Simulation summary

Calculations on Ba1 Ge2 O6 Sr1 [Fm-3m, #225] with HISS yield a computed band gap of 2.52 eV.
With r2SCAN, we obtain for Cd2Al2O5 [R3m] (remark: without LO-TO splitting) an ω_max(Γ) of 704 cm^-1.
Calculations on BaLaPd2P2 (barium lanthanum palladium phosphide) [P-3m1, #164] (under 1.5 GPa pressure) with MS0 yield an average volume per atom of 22.3 A^3/atom.
With PBEsol+D3, we obtain for mercury(II) hexafluorosilicate (HgSiF6) [R-3, #148] a conduction-band effective mass of 0.58 mₑ.
With r2SCAN, we obtain for the Ba-Mg-Cu compound BaMgCu2 [R3m, #160] an E_f of 0.01 eV per atom.
Calculations on Hg4 S4 Te1 Zn1 [I-4, #82] with mBEEF (remark: doubtful: the gap is so narrow that the bands may be inverted) yield a hole conductivity effective mass (directional harmonic mean) of 0.073 mₑ.
Calculations on AlBPSb [P3m1] (+2% biaxial strain in the (0001) plane) with r2SCAN yield a total energy per atom referenced to zero strain of 10.68 meV/atom and a mean in-plane stress (negative in compression) of 4.246 GPa.
With HSE06, we obtain for Cu3AlGa2O6 [C2/m] an E_f of -1.68 eV per atom.
Calculations on Ge1 Si2 [P3m1, #156] with GFN1-xTB (tight binding) yield an average volume per atom of 22.7 A^3/atom.
With HSE06, we obtain for strontium carbonate (SrCO3) [R3m, #160] (biaxially strained by -1.5% in the (11-20) plane) a c lattice constant of 8.489 Å, a ρ of 3.815 g/cm^3, a mean distance to the closest neighbouring atom of 1.531 Å, a shortest Sr nearest-neighbour distance of 2.525 Å, a distance from strontium to the furthest atom in its first coordination sphere of 2.751 Å and a strain perpendicular to the (11-20) plane of 0.834 %. When unstrained SrCO3 (Pnma) is measured, the density is 3.7 g/cm³ (288 to 298 K).
With HISS, we obtain for Mg2ScSn [P4/mmm] a bulk modulus K of 62 GPa.
Calculations on SnPb2SiO8 [C2/m] with PBEsol yield a Hill shear modulus of 74.98 GPa, an isotropic Young's modulus in the Voigt–Reuss–Hill (VRH) scheme of 195.7 GPa, a VRH Poisson's ratio of 0.305, a speed of sound (longitudinal, polycrystalline) of 5.774 km/s, a polycrystalline transverse sound velocity of 3.057 km/s and a Debye temperature (elastic) of 445.8 K.
Calculations on InGaBi2 [I-42d] with PBEsol (remark: without LO-TO splitting) yield an ω_max(Γ) of 177 cm^-1.
With rVV10, we obtain for As1 Hg3 P3 Sb2 [P31m, #157] a bulk modulus K of 22 GPa.
Calculations on C2 Si1 Ti1 [P3m1, #156] (under 3 GPa pressure) with PBEsol+DMFT yield a computed band gap of 1.24 eV.
With rev-vdW-DF2, we obtain for the Lu-Ru-Sn compound LuRuSn [P4/nmm, #129] an E_f of -0.42 eV per atom.